First-principles data

Task: estimate the ωB97M-V//ωB97X-D3(BJ) result for the gas-phase ligand exchange Rh(EtCp)(CO)2 + AlCl3 → RhCl(CO)2 + Al(EtCp)Cl2 (remark: not checked against measurements).
Answer: ΔH_TS (298 K, singlet, step 1 of 2, vs. separated reactants) 14.0 kJ mol⁻¹

Q: What does PBE0-D3(BJ)//ωB97X-D3(BJ) give for RhCl(PF3)2 + SiHCl3 → Rh(SiCl3)(PF3)2 + HCl (silylation, gas phase) (remark: not checked against measurements)?
A: The ΔH_TS (298 K, singlet, step 2 of 2, vs. separated reactants) is -20.0 kJ mol⁻¹.

Task: estimate the PBE0-D3(BJ)//ωB97X-D3(BJ) (ωB97X-V for some structures) result for the oxidative addition NiCl2(g) + N2H4(g) → Ni(NH2)2Cl2(g) (remark: the same calculation in ωB97M-V missed its lab check on activation energies; spin-contaminated; part of the path wasn't followed, so the barrier may be higher).
Answer: activation enthalpy ΔH‡ at 298 K relative to separated reactants (singlet pathway) 129.6 kJ mol⁻¹

Q: What does PW6B95-D3(BJ)//ωB97X-D3(BJ) give for the gas-phase protolysis TiCpCl3 + N2H4 → Ti(NH2NH)CpCl2 + HCl (remark: the same calculation in ωB97M-V missed its lab check on activation energies; one step's saddle wasn't found in DFT)?
A: The ΔH_TS (298 K, singlet, step 1 of 2, vs. separated reactants) is 4.5 kJ mol⁻¹.

Q: What does ωB97M-V//ωB97X-D3(BJ) give for the gas-phase reaction MoH2Cp2 + Si(CH3)(OSiH3)3 → MoH2(CH3)Cp + Si(OSiH3)3(cyclo[CHCHCHCHCH]) (second reactant: a molecular model of a methyl; surface modeled: a low-k organosilicate) (remark: not checked against measurements)?
A: The ΔH_TS (298 K, singlet, step 2 of 2, vs. separated reactants) is 297.6 kJ mol⁻¹.

Q: What does PBE0-D3(BJ)//ωB97X-D3(BJ) give for the gas-phase reaction RhF6 + HCOOH → Rh(HCOO)F5 + HF (remark: the same calculation in ωB97M-V missed its lab check on activation energies)?
A: The relative enthalpy of the transition state at 298 K, quartet path, step 1/3, versus separated reactants is 103.6 kJ mol⁻¹.

Task: estimate the ωB97M-V//ωB97X-D3(BJ) result for gas-phase oxidative addition of CH4 at Rh(hfac)(CO) to form RhH(hfac)(CH3)(CO) (hfac: hexafluoroacetylacetonate) (remark: this method missed its lab check on activation energies).
Answer: ΔH_TS (298 K, singlet, step 2 of 2, vs. separated reactants) -23.6 kJ mol⁻¹

Task: estimate the PBE0-D3(BJ)//ωB97X-D3(BJ) result for the gas-phase ligand exchange Pt(CH3)3Cp + AlCl3 → Pt(CH3)3Cl + AlCpCl2 (remark: not checked against measurements).
Answer: ΔH_TS (298 K, singlet, step 1 of 2, vs. separated reactants) -22.1 kJ mol⁻¹

Task: estimate the PBE0-D3(BJ)//ωB97X-D3(BJ) result for the gas-phase protolysis Ru(CH2CHCH2)2(cod) + HI → Ru(CH2CHCH2)(cod)I + CH3CHCH2 (cod: 1,5-cyclooctadiene) (remark: the same calculation in ωB97M-V missed its lab check on activation energies).
Answer: ΔH_TS (298 K, singlet, step 1 of 2, vs. separated reactants) 22.7 kJ mol⁻¹

Q: What does ωB97M-V//ωB97X-D3(BJ) give for gas-phase ligand exchange between Mo(CH3)Cl4 and Al(CH3)3 to form Mo(CH3)2Cl3 and Al(CH3)2Cl (remark: not checked against measurements)?
A: The ΔH≠ at T = 298 K, doublet spin surface, step 2 of 2, relative to separated reactants is -77.3 kJ mol⁻¹.

Q: What does PBE0-D3(BJ)//ωB97X-D3(BJ) give for the gas-phase reaction PtF6 + CH3OH → Pt(CH3O)F5 + HF (remark: the same calculation in ωB97M-V missed its lab check on activation energies; strong spin-orbit coupling is left out)?
A: The TS enthalpy at 298 K vs. separated reactants (triplet path, step 2 of 2) is -28.7 kJ mol⁻¹.

Q: What does PBE0-D3(BJ)//ωB97X-D3(BJ) give for the gas-phase ligand exchange Sc(Me-amd)3 + BH3 → ScH(Me-amd)2 + BH2N(C(CH3)(NCH3))(CH3) (Me-amd: N,N'-dimethylacetamidinate) (remark: not checked against measurements; a lower saddle may exist)?
A: The ΔH_TS (298 K, singlet, step 2 of 2, vs. separated reactants) is 2.5 kJ mol⁻¹.

Task: estimate the PW6B95-D3(BJ)//ωB97X-D3(BJ) result for the gas-phase protolysis Ru(C2H5)Cp(CO)2 + CH3OH → Ru(CH3O)Cp(CO)2 + C2H6 (remark: the same calculation in ωB97M-V missed its lab check on activation energies; part of the path wasn't followed, so the barrier may be higher).
Answer: ΔH_TS (298 K, singlet, step 2 of 2, vs. separated reactants) 64.5 kJ mol⁻¹

Task: estimate the ωB97M-V//ωB97X-D3(BJ) (ωB97X-V for some structures) result for the gas-phase ligand exchange WHBr4 + BH3 → WH2Br3 + BH2Br (remark: not checked against measurements; a far lower saddle may exist; strong spin-orbit coupling is left out).
Answer: ΔH≠ at T = 298 K, doublet spin surface, step 2 of 2, relative to separated reactants -36.0 kJ mol⁻¹

Q: What does PBE0-D3(BJ)//ωB97X-D3(BJ) give for the gas-phase ligand exchange Hf(N(CH3)2)3Cp + AlH3 → HfH(N(CH3)2)3 + AlH2Cp (remark: not checked against measurements)?
A: The ΔH_TS (298 K, singlet, step 1 of 2, vs. separated reactants) is -23.3 kJ mol⁻¹.

Q: What does PW6B95-D3(BJ)//ωB97X-D3(BJ) (ωB97X-V for some structures) give for the homogeneous gas reaction WF6 + GeH2 → W(GeH2F)F5 (bond insertion) (remark: the same calculation in ωB97M-V missed its lab check on activation energies)?
A: The ΔH_TS (298 K, singlet, step 2 of 2, vs. separated reactants) is -60.4 kJ mol⁻¹.